First-principles data

## hexagonal InTm2 [P6_3/mmc]
r2SCAN results
permittivity at 633 nm (ε1): -4.0
permittivity at 633 nm (ε2): 16

## hexagonal AuCuSb2Sr2 [P-6m2]
r2SCAN+rVV10 results
permittivity at 633 nm (ε1): 24
permittivity at 633 nm (ε2): 21

## hexagonal ILa5Pb3 [P6_3/mcm]
r2SCAN results
permittivity at 633 nm (ε1): 8.1
permittivity at 633 nm (ε2): 17

## tetragonal BiIn2Mg [P4/mmm]
r2SCAN+rVV10 results
permittivity at 633 nm (ε1): -18
permittivity at 633 nm (ε2): 27

## CaZnSn [P63/mmc]
r2SCAN results
permittivity at 633 nm (ε1): 14
permittivity at 633 nm (ε2): 32

## Pt3In7 [Im-3m]
r2SCAN results
permittivity at 633 nm (ε1): -1.2
permittivity at 633 nm (ε2): 25

## orthorhombic ordered Hf0.5Ti0.5Si2 [Amm2]
r2SCAN results
permittivity at 633 nm (ε1): 11
permittivity at 633 nm (ε2): 24

## orthorhombic Ru6SbTa5 [Immm]
r2SCAN results
permittivity at 633 nm (ε1): 16
permittivity at 633 nm (ε2): 28

## Th6Si2PTe3 [C2/m]
r2SCAN+rVV10 results
permittivity at 633 nm (ε1): 3.3
permittivity at 633 nm (ε2): 6.0

## hexagonal Cr3Ta4 [P6/mmm]
r2SCAN results
permittivity at 633 nm (ε1): 4.2
permittivity at 633 nm (ε2): 36

## tetragonal Au2GaMgSr [I-4m2]
r2SCAN results
permittivity at 633 nm (ε1): -18
permittivity at 633 nm (ε2): 12

## tetragonal Ca2Ni3P4 [P-4m2]
r2SCAN results
permittivity at 633 nm (ε1): 3.8
permittivity at 633 nm (ε2): 7.6

## tetragonal CoFe4RhSi2 [P-4m2]
r2SCAN results
permittivity at 633 nm (ε1): -1.0
permittivity at 633 nm (ε2): 31

## La2PtAu [Amm2]
r2SCAN results
permittivity at 633 nm (ε1): -4.6
permittivity at 633 nm (ε2): 11

## Ti2FeNi [P4/mmm]
r2SCAN results
permittivity at 633 nm (ε1): 6.0
permittivity at 633 nm (ε2): 20

## tetragonal PtRh2Sc [P4/mmm]
r2SCAN results
permittivity at 633 nm (ε1): -15
permittivity at 633 nm (ε2): 20